compound; space group; case; method; (V − V0)/V0 [%]
Mg1 Pb2 S2 Se1; No. 139; at 4 GPa; DFT-PBEsol; -5.926